GaN(0001) (initially 0.75 ML OH + 0.25 ML H2O filling the Ga top sites) with 8.6 Cl atoms per nm² in place of OH, surface area of 1.05 nm² per cell | r²SCAN+rVV10 (remark: a rebuilt layer, which a real surface needn't reach; the polar slab has an unscreened field; the starting surface has a lower form) | Q_Bader (mean, before modification) of surface Ga that ends up bonded to 1 added Cl 1.74 e | post-modification mean Bader charge of surface Ga bound to 1 added Cl 1.67 e | pre-modification average Ga–N back-bond distance (bonds that remain unbroken) at surface Ga sites that bind 1 added Cl 1.941 angstrom | mean d(Ga–N) of intact back bonds, post-modification, surface Ga with 1 added Cl 1.941 angstrom